{"compound": "cubic CsBC3ClF9", "space_group": "P2_13", "system": "neutral Cs vacancy (VCs), Cs-rich conditions", "method": "r²SCAN", "ΔE_f [eV]": 6.67}